DFT results

formula & symmetry & case & functional & result \\
\hline
Hf$_2$Mg$_3$ & #166 & W-on-Hf substitution (W$_{Hf}$), 1/14 substitution & rMS-RPBEl & DOS within ~0.4 eV of E$_F$ 0.656 states/eV per atom \\
corundum-type vanadium(III) oxide & #167 & W-on-vanadium substitution (W$_{V}$), 1/16 substitution & r2SCAN+rVV10 & DOS within ~0.4 eV of E$_F$ 0.467 states/eV per atom; spin polarization P close to the Fermi level 77.42 %; total magnetization of the cell 27.03 μB; highest spin magnetic moment among all atomic sites 1.659 μB \\
AsOY & #8 & - & TM & DOS within ~0.4 eV of E$_F$ 0.141 states/eV per atom \\
NiSi (nickel monosilicide) & #59 & Al-on-Si substitution (Al$_{Si}$), x_Al = 25% & SCAN & DOS within ~0.4 eV of E$_F$ 0.205 states/eV per atom \\
In$_3$Rh & #62 & - & r2SCAN meta-GGA & DOS within ~0.4 eV of E$_F$ 0.397 states/eV per atom \\
TaW3S2Se6 & Pmm2 & Te substituting for Se (site 1 of 3), 1 in 12 & optB88-vdW & DOS within ~0.4 eV of E$_F$ 0.344 states/eV per atom \\
AlNTi & #119 & - & DFT-LDA & DOS within ~0.4 eV of E$_F$ 0.597 states/eV per atom \\
GaGeMn$_6$ & #38 & - & DFT-LDA & DOS within ~0.4 eV of E$_F$ 1.357 states/eV per atom; spin polarization P close to the Fermi level 32.74 %; highest spin magnetic moment among all atomic sites 1.501 μB \\